Computed values

DFT-LDA run on La3Y12Sc (#123), neutral Sc_La (site 2 of 2), cell size N_atoms = 32 finished: density of states within about 0.4 eV of the Fermi level = 1.674 states/eV per atom
AM05 run on LaCoC2 (010) (#9), 5.4 Å thick finished: electron affinity = 2.38 eV
HSE12s run on RuIr (11-20) (#187), 5.4 Å thick (remark: doubtful: it includes the strain energy of another functional's geometry) finished: surface energy = 3.61 J/m2
r2SCAN+SOC run on ScHfZr2N (#10), Ti_Zr, on 1 of 12 sublattice sites (remark: doubtful: it includes the strain energy of another functional's geometry) finished: substitution energy = 0.28 eV
HSEsol run on chalcopyrite ZnGeAs2 finished: calculated widest gap near the Fermi level = 0.932 eV, calculated gap between filled and empty levels = 0.932 eV; vs expt.: band gap 1.15 eV (chalcopyrite, 300 K)
r2SCAN+SOC run on ZrTi3PdAu (#139) finished: volume = 17.5 Å³/atom
r2SCAN meta-GGA run on Be3Zn3SeTe5 (P3m1), B substituting for Be (site 1 of 3), 1 in 9 finished: lattice constant a = 4.101 Å, lattice constant c = 20.20 Å, mean distance from the doped site to its 4 nearest neighbours = 2.362 Å, change in volume per atom = -0.605 %
DFT (PBEsol) run on CdHg3ZnSe5 (100) (#44), 8.5 Å thick finished: ionization energy = 5.38 eV
PET-OMat-S (machine-learned potential) run on Sc3BC3 (P4/mmm), (110) surface, 11.7 Å film finished: surface energy = 1.11 J/m2
r2SCAN meta-GGA run on Sn2S3Se (#8), 2D slab, 1L (remark: doubtful) finished: electron affinity = 5.30 eV
r2SCAN meta-GGA run on orthorhombic TiNiSi (#62), neutral Ni_Si, relative to the pure elements, supercell of 24 atoms finished: defect formation energy = 2.34 eV
DFT-LDA run on W2Mo2S5Te3 (#156), Nb_W (next to 6 S), on 1 of 6 sublattice sites finished: calculated gap between filled and empty levels = 0.000 eV
r2SCAN meta-GGA run on Ba2Ag3ZnAl4 (#115) finished: lattice constant a = 4.580 Å, lattice constant c = 11.20 Å
HSE06 hybrid DFT run on KLaS2 (11-20) (#166), 10.6 Å thick finished: surface energy = 0.70 J/m2
AM05 run on Ag3SnSb (P21/m) finished: density of states within about 0.4 eV of the Fermi level = 0.375 states/eV per atom
r2SCAN meta-GGA run on Ca2La4As3N2 (#139), neutral V_As (8-fold site), cell size N_atoms = 33 finished: mean outward shift of the defect site's first shell of neighbours = 0.045 Å, largest shift of a host atom = 0.067 Å